Calculated properties

Compound & Case & Method & Remark & Standard Gibbs energy change at 25 °C [kJ/mol] \\
\hline
the aqueous conversion of [Hf(H3SiO4)2(OH)2(H2O)2] (octahedral, singlet, ligand bound by 2 O, protonated at O ×6) to [Hf(H3SiO4)2(OH)2(H2O)] (trigonal bipyramidal, singlet, ligand bound by 2 O, protonated at O ×6) & balanced by liquid water; ligand, in any protonation state: silicate & ωB97M-V/SMD//B3LYP-D4 with no outer waters & not checked against measurements & 23.9 \\
the aqueous conversion of C10H16N2O8 (singlet, protonated at amine N ×2 and carboxyl O ×2) to C10H16N2O8 (singlet, closed by a hydrogen bond from an acidic OH to another of its oxygens, protonated at amine N ×2 and carboxyl O ×2) & ligand, in any protonation state: ethylenediaminetetraacetate & ωB97M-V/SMD//B3LYP-D4 with no outer waters & not checked against measurements & 3.5 \\
aqueous conversion of [Pb(C5H7O2)(H2O)3]⁺ (roughly square pyramidal, singlet, ligand bound by 2 carbonyl O) to [Pb(C5H7O2)(H2O)2]⁺ (seesaw, singlet, ligand bound by 2 carbonyl O) & balanced by liquid water; ligand, in any protonation state: acetylacetonate & r2SCAN-D4/SMD//B3LYP-D4 with no outer waters & not checked against measurements & -4.0 \\
aqueous conversion of [Ru(C2H3O2)2(H2O)4]⁺ (octahedral, doublet, ligand bound by 2 carboxyl O) to [Ru(C2H3O2)2(H2O)3]⁺ (octahedral, doublet, ligand bound by 3 carboxyl O) & balanced by liquid water; ligand, in any protonation state: acetate & r2SCAN-D4/SMD//B3LYP-D4 with no outer waters & not checked against measurements & 11.2 \\